Calculated properties

polar orthorhombic (Pca21) HfO$_{2}$ with S on 3.12% of the anion sites, Hf$_{32}$O$_{62}$S$_{2}$ cell at its equilibrium lattice parameters
functional: DFT (PBEsol)
mean static dielectric constant at fixed strain: 23.2
static dielectric constant along the long a axis at fixed strain: 21.0
static dielectric constant along b at fixed strain: 25.2
static dielectric constant along the polar c axis at fixed strain: 23.3

rutile-type TiO$_{2}$–GeO$_{2}$ superlattice with (101) interfaces, 3/1 cation-layer stacking, stress-free P21/c structure, axes of ideal rutile, monodomain, clamped-cell response at 0 K
functional: DFT-LDA
remark: the same calculation in r2SCAN+rVV10 missed its lab check; undoped rutile TiO2 comes out much too soft
average total (electronic + ionic) dielectric constant: 71.3
cross-plane static dielectric constant κ: 51.2
static dielectric constant ε$_{0}$ in the a direction: 74.6
static ε$_{r}$ along b: 74.2
static relative permittivity along the c axis: 65.2